Calculated properties

ZnNiHfO4 [Imma] by r2SCAN+U => hole effective mass along [100] 0.76 m0, hole effective mass along the b axis 36 m0